Calculated properties

According to rev-vdW-DF2, the reaction Co(tmeda)Cl2* → Co(tmeda)Cl* + Cl* on Co/Si-terminated CoSi(100) precovered with 3.8 I per nm² (1.56 nm² cell, tmeda: tetramethylethylenediamine) (remark: this method missed its lab check on clean surfaces' barriers; the search may have missed a lower arrangement of the layer) has an activation barrier relative to the adsorbed reactant of 0.38 eV.
According to r2SCAN+rVV10//rev-vdW-DF2, the surface reaction C₂H₄_ads → CH₂CH_ads + H_ads on single-crystal Rh(100) (remark: the same calculation in rev-vdW-DF2 missed its lab check) has an activation barrier relative to the adsorbed reactant of 0.30 eV and an ETS − E(gas-phase reactant) of -1.37 eV.
At the rev-vdW-DF2 level, AlH(CH₃)Cl(ads) → AlH(CH₃)(ads) + Cl(ads) on RuAl(110) with mixed Al/Ru termination (remark: this method missed its lab check) shows an activation barrier relative to the adsorbed reactant of 0.08 eV and an ETS − E(gas-phase reactant) of -2.84 eV.
According to optB88-vdW//rev-vdW-DF2, the reaction MoO2(acac)2* → MoO(acac)2* + O* on Mo(321) precovered with 1.2 acac per nm² (1.67 nm² cell, acac: acetylacetonate) (remark: the same calculation in rev-vdW-DF2 missed its lab check on clean surfaces' barriers; the saddle has no imaginary mode on a rigid slab) has an activation barrier relative to the adsorbed reactant of 0.19 eV and an ETS − E(gas-phase reactant) of -5.92 eV.
According to rev-vdW-DF2, the Al(CH₃)Cl* → Al(CH₃)* + Cl* step on a η2-CuAl(001) slab with Al/Cu termination, Miller indices referred to axes b < c < a (remark: this method missed its lab check) has an activation barrier relative to the adsorbed reactant of 0.53 eV.
According to r2SCAN+rVV10//rev-vdW-DF2, the reaction Cu(hfac)(cod)* → Cu(cod)* + hfac* on Al-terminated θ-CuAl2(001) precovered with 21.9 Cu per nm² (1.83 nm² cell, cod: 1,5-cyclooctadiene, hfac: hexafluoroacetylacetonate) (remark: the same calculation in rev-vdW-DF2 missed its lab check on clean surfaces' barriers; the surface itself rearranges; the layer rearranges into a lower form than its reference; an adsorbed state may be short-lived; it may split as it lands; the saddle has no imaginary mode on a rigid slab; counts from the reactant's rearranged layer; the layer is metastable; an earlier saddle may be higher; the top lies below the separated reactants or products) has an activation barrier relative to the adsorbed reactant of -0.02 eV.
According to RPBE//rev-vdW-DF2, C₂H₂* → 2 CH* on Al-terminated NiAl(100) has an activation barrier relative to the adsorbed reactant of 1.94 eV and an ETS − E(gas-phase reactant) of -0.59 eV.
According to r2SCAN+rVV10//rev-vdW-DF2, CH₃CH₂CH₂CH₃(a) → CH₃CH₂CH₂CH₂(a) + H(a) on the Al-terminated (101̄1) face of Ni₂Al₃ (remark: the same calculation in rev-vdW-DF2 missed its lab check) has an activation barrier relative to the adsorbed reactant of 1.21 eV and an ETS − E(gas-phase reactant) of 0.82 eV.
At the r2SCAN+rVV10//rev-vdW-DF2 level, the reaction Ti(N(CH3)2)2Cl2* → Ti(N(CH3)2)2Cl* + Cl* on Si-terminated C54-TiSi2(111) precovered with 8.8 Cl per nm² (1.36 nm² cell) (remark: the same calculation in rev-vdW-DF2 missed its lab check on clean surfaces' barriers; the surface itself rearranges; the layer rearranges into a lower form than its reference; the barrier may be too high, as the path starts above the reactants' lowest state; the saddle has no imaginary mode on a rigid slab; counts from the reactant's rearranged layer; the top may be too high, as its layer is in a higher form than the reactant's; the search may have missed a lower arrangement of the layer; may include a further rebuilding of the surface) shows an activation barrier relative to the adsorbed reactant of 2.12 eV.
At the r2SCAN+rVV10//rev-vdW-DF2 level, C–H bond scission of adsorbed CH to C* and H* on Ir(100) (remark: the same calculation in rev-vdW-DF2 missed its lab check) shows an activation barrier relative to the adsorbed reactant of 1.06 eV.
According to r2SCAN+rVV10//rev-vdW-DF2, the dissociation of adsorbed CH₃OH into adsorbed CH₃O and H on F-precovered Ru(0001) (11.8 F atoms per nm²) (1.02 nm² cell) (remark: the same calculation in rev-vdW-DF2 missed its lab check on clean surfaces' barriers; the barrier may be too high, as the path starts above the reactants' lowest state) has an activation barrier relative to the adsorbed reactant of 2.22 eV, an activation barrier for the back reaction starting from separately adsorbed products of 1.40 eV, an ETS − E(gas-phase reactant) of 0.71 eV and a coverage-induced shift of the transition-state energy from its clean-surface value, both relative to the gas phase of 0.83 eV.
According to r2SCAN+rVV10//rev-vdW-DF2, fluorine transfer to the surface (SiF₄* → SiF₃* + F*) on tetragonal WSi₂(112) with Si termination and an initial Si adatom density of 14.5 nm⁻² (1.24 nm² cell) (remark: the same calculation in rev-vdW-DF2 missed its lab check on clean surfaces' barriers; an adsorbed state may be short-lived; the barrier may be far too high, as the path may not begin at the reactant's lowest pose; the search may have missed a lower arrangement of the layer; DFT didn't follow the whole path) has an activation barrier relative to the adsorbed reactant of 0.76 eV.
At the r2SCAN+rVV10//rev-vdW-DF2 level, the reaction Ti(N(CH3)2)Cl* → Ti(N(CH3)2)* + Cl* on Si/Ti-terminated Ti5Si3(0001) (remark: the same calculation in rev-vdW-DF2 missed its lab check; run without spin, with rev-vdW-DF2's change with spin added; the program warned about an electronic state) shows an activation barrier relative to the adsorbed reactant of 0.45 eV.
At the RPBE//rev-vdW-DF2 level, the reaction SiH3N(CH3)2* → N(CH3)2* + SiH3* on Si-terminated TaSi2(10-12) precovered with 17.7 Ta per nm² (1.53 nm² cell) (remark: an adsorbed state may be short-lived; it may split as it lands; the layer has a lower arrangement that the search missed; further bonds break past the saddle) shows an activation barrier relative to the adsorbed reactant of 0.25 eV.
According to r2SCAN+rVV10//rev-vdW-DF2, the reaction ZrCpCl* → ZrCl* + (Cp)* on Al-terminated D023-ZrAl3(110) (remark: the same calculation in rev-vdW-DF2 missed its lab check; a much lower path may exist; DFT didn't follow the whole path) has an activation barrier relative to the adsorbed reactant of 1.88 eV.
According to rev-vdW-DF2, the reaction SiH₃CH₃* → CH₃* + SiH₃* on Si-terminated CoSi₂(111) precovered with 6.3 CH₂CHCH₂ per nm² (1.12 nm² cell) (remark: this method missed its lab check on clean surfaces' barriers; the surface itself rearranges; the barrier may be too high, as the path starts above the reactants' lowest state; a structure isn't fully relaxed; the layer rearranges into a higher form than its reference, and a lower one may exist; the search may have missed a lower arrangement of the layer; the barrier may be too low, as DFT didn't follow the whole path) has an activation barrier relative to the adsorbed reactant of 3.31 eV.